According to a collision-limit estimate on ωB97M-V//PBE0-D3(BJ), the gas-phase reaction Fe(cod)(CO)3 → Fe(cod)(CO)2 + CO (cod: 1,5-cyclooctadiene) (remark: not checked against measurements; unsure, as CCSD(T) disagrees) has an upper-bound log10 k(p→∞) at 200 °C, with k in s⁻¹ of 8.0, an upper-bound log10 k(p→∞) at 300 °C, with k in s⁻¹ of 9.9 and an upper-bound log10 k(p→∞) at 400 °C, with k in s⁻¹ of 11.2.

At the a collision-limit estimate on ωB97M-V//PBE0-D3(BJ) level, the gas-phase reaction Hf(NMe2)3(OAc) → Hf(NMe2)3 + OAc (remark: not checked against measurements; the functionals disagree widely) shows an upper-bound log10 k(p→∞) at 200 °C, with k in s⁻¹ of -44.1, an upper-bound log10 k(p→∞) at 300 °C, with k in s⁻¹ of -32.9 and an upper-bound log10 k(p→∞) at 400 °C, with k in s⁻¹ of -25.1.